Calculated properties

LaCrF$_{6}$ (lanthanum chromium fluoride) in No. 225, (001) surface, 4.2 Å thick film
functional: r2SCAN+SOC
magnetic moment per atom: 0.37 μ_B/atom

PdPtNiTe$_{6}$ (palladium platinum nickel telluride) in No. 149
functional: LAK
remark: doubtful: it includes the strain energy of another functional's geometry
Pd$_{2}$NiTe$_{6}$–Pt$_{2}$NiTe$_{6}$ mixing energy (P-31m endmembers as reference): 2.781 meV per atom

UCdO$_{4}$ (uranium cadmium oxide) in No. 65, (010) surface, 10.6 Å thick film
functional: CHGNet 0.3.0+D3(BJ) (machine-learned potential)
surface energy per unit area: 0.43 J/m^2

intermetallic Ba$_{4}$Ga in No. 87, (001) surface, 12.5 Å thick film
functional: PBEsol
calculated VBM–CBM gap: 0.00 eV

Zr2Cu2Si2AsP in P4mm
functional: HISS
D(E) averaged from about 0.4 eV below to about 0.4 eV above E$_{F}$: 0.130 states/eV per atom

intermetallic HfZr$_{6}$In in No. 187, point defect v$_\text{Zr}^{×}$ (site 2 of 2), 24 atoms per supercell, pure elements as reference
functional: PBEsol
defect formation energy: 2.44 eV

BaTl2S2 in R-3m, Cd substituting for Tl, 1 in 14
functional: LDA
remark: doubtful: it includes the strain energy of another functional's geometry
energy of substitution: 0.78 eV

Ag2HgGeS2Se2 in Fmm2, (110) surface, 14.4 Å film
functional: optPBE-vdW
calculated VBM–CBM gap: 0.55 eV

intermetallic Sr$_{2}$La$_{6}$Li$_{3}$Mg in No. 107
functional: r2SCAN
calculated VBM–CBM gap: 0.00 eV

Ti$_{4}$AlSb (titanium aluminum antimonide) in No. 12, (110) surface, 3.4 Å thick film
functional: MACE-MPA-0 (machine-learned potential)
surface energy per unit area: 1.74 J/m^2

Pt$_{2}$S$_{2}$Se$_{4}$Ta in No. 8
functional: rVV10
volume: 21.4 Å³ per atom

SnZnS$_{2}$ (tin zinc sulfide) in No. 8, atomically thin sheet, 1-layer
functional: rVV10
electron effective mass: 0.36 m₀

CaHfV2O8 in I-4m2
functional: PBEsol
VRH shear modulus G: 56.56 GPa
Young's modulus (Voigt–Reuss–Hill average): 150.8 GPa
elastic stiffness c11: 269.3 GPa
elastic stiffness c12: 57.48 GPa
elastic stiffness c13: 92.61 GPa

intermetallic Ta$_{3}$Cu$_{2}$Al$_{3}$ in No. 156, (11-20) surface, 10.9 Å thick film
functional: PBEsol
surface energy per unit area: 1.83 J/m^2

SnPt3Se8 in P2/m, neutral Pt vacancy (site 2 of 3), 24-atom cell
functional: rVV10
D(E) averaged from about 0.4 eV below to about 0.4 eV above E$_{F}$: 0.386 states/eV per atom

intermetallic HfPt$_{5}$Al in No. 123, point defect Ni$_\text{Pt}$ (11-fold site), sublattice concentration 1/20
functional: r2SCAN
lattice parameter along the a axis: 3.983 Å
cell parameter along the c axis: 7.058 Å
⟨d$_{NN}$⟩ (dopant site, 11-fold coordination): 2.746 Å
relative change in volume per atom: -0.842 %